* ordered In0.25Al0.75N in P3m1, trigonal: SevenNet-0 (machine-learned potential) ΔH_f -0.98 eV/atom